Calculated properties

| formula | system | method | remark | result |
|---|---|---|---|---|
| AlH2(Me-amd) adsorbed on the Ni(111) surface | Me-amd: N,N'-dimethylacetamidinate | detailed balance with unit sticking on optB88-vdW//rev-vdW-DF2 | the same calculation in rev-vdW-DF2 missed its lab check on binding energies; some starts fell apart, so it may be short-lived | log10 of the desorption rate constant in s⁻¹ (200 °C) -2.2; log10 of the desorption rate constant in s⁻¹ (300 °C) 1.6 |
| O-site N near the a-Al2O3/a-InGaZnO4 interface | d = 1.8 Å from interface 2 into a-InGaZnO4, first shell 2 In / 2 Zn | HSE06 hybrid DFT | one site in one model; the glass itself may hold the carrier; includes a wider rearrangement of the stack; not converged with the cell's size; an unsure charge correction; this method missed its lab check | transition level above valence band of amorphous Al2O3 (+4/-1) 2.02 eV; transition level below conduction band of amorphous Al2O3 (+4/-1) 3.42 eV |
| hydroxylated HfO2(001) of the monoclinic phase, with 7.6 bridging OH groups per nm² | reaction O-AlMe(OiPr)* + H2O → O-Al(OH)(OiPr)* + CH4 (co-reactant's ligand exchange; following O-H* + AlMe2(OiPr) → O-AlMe(OiPr)* + CH4; the grafted Al is bonded to two O and one OH of the surface), cell area 1.06 nm² | transition-state theory on HSE06-D3(BJ)//r2SCAN+rVV10 | r2SCAN+rVV10 missed its lab check on barriers; the barrier may be largely the molecule's release from another site | log10 of the rate constant of crossing the barrier in s⁻¹ (from the adsorbed state, 400 °C) 5.4 |
| amorphous Ga2O3 | reaction Ga-O + HCl → Ga-Cl + H-O of one molecule with one Ga-O bond, at one 1.84 Å bond picked as typical, with the attacked Ga bonded to 4 O, and the leaving O to 3 Ga at angles of 114° and 114° to the bond, in the product | r2SCAN+rVV10 | a learned potential made the glass; other bonds change too; the molecule falls apart with no barrier; the attacked bond doesn't fully break | distance from the attacked Ga to the leaving O 1.85 Å; distance from the attacked Ga to the molecule's Cl 2.46 Å; distance from the molecule's Cl to the transferred H 2.71 Å; distance from the leaving O to the transferred H 1.02 Å |